First-principles data

Task: estimate the GGA-PBEsol result for a (001) film of IrPt (ca. 8 Å thick, outermost iridium exchanged for rhodium).
Answer: work function 5.4 eV

Q: What does vdW-DF-cx give for the (100) surface of BaAuBiSe3 in P21/m (8.4 Å film)?
A: The work function is 4.5 eV.

Task: estimate the GGA-PBEsol result for a (010) film of Ni2GaP (≈8-Å-thick layer, indices in the ordered crystal's lattice basis).
Answer: work function 4.8 eV

Task: estimate the GGA-PBEsol result for a (110) film of RhCo (roughly 9 Å in thickness, corresponding to a {100} face of the cubic parent).
Answer: work function 4.9 eV

Task: estimate the DFT-LDA result for a (110)-oriented Ru4RhPt3 surface in P4mm, tetragonal (d_slab = 7.6 Å).
Answer: work function 5.3 eV

Q: What does GGA-PBEsol give for a (110)-oriented MgSc3Ru2 surface in P4/mmm, tetragonal (d_slab = 6.8 Å)?
A: The work function is 3.9 eV.

Q: What does GGA-PBEsol give for a (100) film of CaFe2SiP (ca. 8 Å thick, outermost calcium exchanged for barium)?
A: The work function is 3.2 eV.

Task: estimate the GGA-PBEsol result for the (11-20) surface of CaPtGa in P-6m2 (10.7 Å film).
Answer: work function 3.7 eV

Task: estimate the vdW-DF-C09 result for a (001)-oriented ZrNiSi surface in I4/mmm, tetragonal (d_slab = 19.4 Å).
Answer: work function 2.6 eV

Task: estimate the r2SCAN+SOC result for a (100) film of La2ScGe2 (thickness ≈ 8 Å, indices referred to the ordered cell, Lu substituted for the outermost La).
Answer: work function 3.3 eV

Q: What does r²SCAN give for a (10-10)-oriented Nb3CN2 surface in P-62m, hexagonal (d_slab = 4.4 Å)?
A: The work function is 3.8 eV.

Task: estimate the DFT-LDA result for a (110)-oriented SrCaPtAu surface in F-43m, cubic (d_slab = 10.2 Å).
Answer: work function 2.8 eV

Q: What does HSE give for the (010) surface of Cu2InSe2S in Cc (5.9 Å film)?
A: The work function is 6.0 eV.

Q: What does HSE give for a sheet of NbWS2Te2 (remark: doubtful)?
A: The work function is 5.1 eV.

Q: What does HSE give for a (110)-oriented Fe2PtPd surface in P4/mmm, tetragonal (d_slab = 7.6 Å) (remark: doubtful: the run may have ended in a false, metastable or unconverged electronic or spin state)?
A: The work function is 4.6 eV.

Task: estimate the GGA-PBEsol result for a (010) film of Ta5Ru (roughly 14 Å in thickness, corresponding to a {110} face of the cubic parent).
Answer: work function 4.8 eV